Cu2AlBS4 (space group I-4), biaxially strained by +0.8% in the (001) plane by PBEsol (remark: without LO-TO splitting) → top optical phonon 612 cm⁻¹
ordered LiCl0.5I0.5 (space group I-42d), biaxially strained by -3% in the (001) plane by PBEsol (remark: without LO-TO splitting) → top optical phonon 401 cm⁻¹
Ga2AlBAs4 (space group R3m) by GFN1-xTB (tight binding) (remark: without LO-TO splitting) → top optical phonon 587 cm⁻¹
PtNi5 (space group P4/mmm), at the lattice parameters of CoNi5 by r²SCAN (remark: without LO-TO splitting) → top optical phonon 333 cm⁻¹
K2GeBr4 (space group C2/m), biaxially strained by +1% in the (001) plane by PBEsol (remark: without LO-TO splitting) → top optical phonon 151 cm⁻¹
CH5NO2 (space group Pc), under 3 GPa pressure by PET-MAD-S 1.6+D3(BJ) (machine-learned potential) (remark: without LO-TO splitting) → top optical phonon 3298 cm⁻¹
HfZrRh2P2 (space group R3m) by PET-MAD-S 1.6+D3(BJ) (machine-learned potential) (remark: without LO-TO splitting) → top optical phonon 289 cm⁻¹
Ag2PbBr4 (space group C2/m), +1.5% biaxial strain in the (010) plane by GFN1-xTB (tight binding) (remark: doubtful: it relaxed to a cell whose proportions differ from the given one's by over 8%; without LO-TO splitting) → top optical phonon 176 cm⁻¹